First-principles data

We ran r²SCAN on r²SCAN+rVV10 geometries on reacted Si(OEt)4 (split into C6H15O3Si (on O) and C2H5O (on Si)) on surface of dried amorphous SiO2, with exposed Si atoms under strain and 1.4 free OH per square nanometre (coverage 0.69 per nm²) (remark: one small patch, and a learned potential made the glass; the surface is metastable, as it has a lower form; other products may be lower) and found that its shift of the vacuum level by the adsorbate (relative to the adsorbate-free surface) is -0.72 eV.